Simulation summary

crystal & symmetry & case & theory & computed VBM–CBM gap [eV] & experimental value \\
\hline
triclinic C36H30S6 & P-1 & - & rVV10 & 1.1 & - \\
Hf4TeSe3 & C2 & -0.8% biaxial strain in the (010) plane & HSE06 & 0.0 & - \\
orthorhombic Cs2GeF2Br2Cl2 & Fmmm & - & LC-ωPBE & 9.3 & - \\
rhombohedral RbYIn2Br6 & R3 & +0.8% isotropic strain within the (10-10) plane & HSE06 & 4.1 & - \\
rhombohedral Pt6In8Si & R-3 & - & HSE06 & 0.0 & - \\
NbSe2Cl2 & - & free-standing 2D crystal, uniaxial strain of +2% in the sheet plane, transverse to the shortest primitive vector & HSE12 & 2.4 & - \\
tetragonal Ti4RuAu & P4/mmm & uniaxial strain ε = +3.6% along [001] & PBEsol & 0.0 & - \\
tetragonal Bi2RuFeO6 & P4/mmm & external pressure of 20 GPa & PBEsol+SOC & 0.0 & - \\
SrCaAu2Pb2 & P-3m1 & - & TPSS & 0.0 & - \\
hexagonal Hf4C2AsS & P-6m2 & - & LDA & 0.0 & - \\
Sc4CoAg3 & P4/mmm & - & r²SCAN & 0.0 & - \\
CuNbO3 & P21/c & -1% biaxial strain in the (001) plane & HSE06 & 1.8 & unstrained CuNbO3 (monoclinic, C2/m): band gap 2.0 eV \\
tetragonal CsZn4N2As & P4/mmm & - & MS0 & 0.0 & - \\
wadsleyite (Mg2SiO4) & Imma & external pressure of 10 GPa & HSE06 & 7.0 & Mg2SiO4 (forsterite, Pnma) at ambient pressure: band gap 8.7 eV (300 K, normal-incidence specular reflectance) \\
trigonal In4B2P5Sb & P3m1 & in the Ga4B2P5Sb lattice & M06-SX & 0.0 & - \\
orthorhombic Sc4Sb3Se & Pmm2 & - & PBEsol & 0.0 & - \\
triclinic ordered OsSbTe0.5S0.5 & P-1 & uniaxial strain ε = -3.6% along [010] & PBEsol & 0.6 & - \\
orthorhombic Cu3TlS6 & Cmmm & - & LDA & 0.0 & - \\
tetragonal Ga2Al4P3Sb3 & P-4m2 & -1.2% isotropic strain within the (001) plane & PBEsol+D3 & 0.5 & - \\
W2Ru2Cu3Ni & Pmmm & - & HSE06 & 0.0 & - \\
Ti7Co & Pm-3 & - & HSE06 & 0.0 & - \\
monoclinic ordered Cd0.5Zn0.5Te0.25S0.75 & Cm & - & GLLB-SC & 1.7 & - \\
orthorhombic Ta2W3C2N3 & Amm2 & -4.5% isotropic strain within the (010) plane & optB88-vdW & 0.0 & - \\
tetragonal RhCo2Ir2Al5 & P4/mmm & in the RhCo2Ni2Al5 lattice & HSE06 & 0.0 & - \\
Ni2Ga2Se5 & P-3m1 & - & r2SCAN+rVV10 & 0.0 & - \\
Mo4WAl & C2/m & -1% biaxial strain in the (001) plane & r²SCAN & 0.0 & - \\
spinel ZnGa2O4 & - & +1.6% strain along the [001] axis, no transverse cell relaxation & RS-DDH & 4.8 & - \\
tetragonal CdInGaGeN4 & I-4 & uniaxial strain ε = -1% along [100] & HSE06 & 1.8 & - \\
tetragonal Ti3AuIn2 & P4/mmm & +3% biaxial strain parallel to (001), zero out-of-plane strain & LDA & 0.0 & - \\
HfTiS3Se & Cm & +3.6% shear strain between [001] and [010] & GW (G0W0 from HSE06) & 1.1 & - \\
orthorhombic Co3NiIn12 & Amm2 & external pressure of 1.5 GPa & PBEsol & 0.0 & - \\
Ba2GaNbO6 & P4/mmm & - & LDA & 0.6 & - \\